Simulation summary

Bi substituting for Cu in Al2Cu (space group I4/mcm, no. 140) (chemical potentials bounded by the elemental phases or spontaneous vacancy formation, competing compounds not considered) was studied in RPBE on r2SCAN geometries (remark: not checked against measurements), where its defect formation energy of dissolved Bi, Cu-rich chemical potentials, bulk Bi reference equals 3.05 eV and its defect formation energy of dissolved Bi, Al-rich chemical potentials, bulk Bi reference equals 2.60 eV.
a single interstitial Au atom in a-Ru50Ti50 (initially placed in the largest voids and relaxed, averaged over sites) was studied in DFT-r2SCAN (remark: not checked against measurements; a learned potential made the glass), where its E_sol (ref. bulk Au) equals 0.07 eV.
A Co interstitial defect in TiSi (space group Pnma, no. 62) was studied in optB86b-vdW on r2SCAN geometries (remark: not checked against measurements), where its dissolution energy of Co, referenced to bulk Co equals 1.44 eV.
Within optB86b-vdW on r2SCAN geometries, Ga on O's site in IrO2 (space group P42/mnm) (rich limits set by the pure elements or spontaneous vacancies, ignoring other compounds) (remark: not checked against measurements) is found to have a defect formation energy of dissolved Ga, Ir-rich chemical potentials, bulk Ga reference of 2.99 eV and a defect formation energy of dissolved Ga, O-rich chemical potentials, bulk Ga reference of 4.41 eV.
Within HSE06 on r2SCAN geometries, interstitial Zn in a-Si:H with 10 at.% H (charge state 0, averaged over the lowest-energy site in each cell) (remark: not checked against measurements; a learned potential made the glass; the glass settled further in some cells) is found to have a dissolution energy with respect to a free Zn atom of -1.21 eV.
Oxygen trapped by the nitrogen vacancy in Ta4N5 (space group I4/m, no. 87) (most favorable of the nonequivalent N sites, O surrounded by 5 Ta and 1 N, counting the cost of creating the vacancy, chemical potentials of O from gaseous O2 and of N from its elemental phase) was studied in r2SCAN+rVV10 on rescaled r2SCAN geometries (remark: not checked against measurements), where its solution energy E_sol excluding zero-point energy equals -1.41 eV and its energy of solution corrected for zero-point vibrations using r2SCAN frequencies equals -1.39 eV.
Within RPBE on r2SCAN geometries, Re substituting for Hf in HfC (space group Fm-3m, no. 225) (chemical potentials bounded by the elemental phases or spontaneous vacancy formation, competing compounds not considered) (remark: not checked against measurements) is found to have a defect formation energy of dissolved Re, Hf-rich chemical potentials, bulk Re reference of 2.27 eV and a defect formation energy of dissolved Re, C-rich chemical potentials, bulk Re reference of 1.15 eV.
Within RPBE on rescaled r2SCAN geometries, carbon trapped by the aluminum vacancy in AlMo3 (space group Pm-3n, no. 223) (C coordinated by 6 Mo, vacancy formation energy included, C from CH4 releasing H2, removed Al referenced to elemental Al) (remark: not checked against measurements) is found to have a solution energy E_sol excluding zero-point energy of 5.59 eV and an energy of solution corrected for zero-point vibrations using r2SCAN frequencies of 4.99 eV.